First-principles data

We ran GGA-PBE on SnGeSiS6 in Cc and found that its V/N is 25.8 Å3/atom.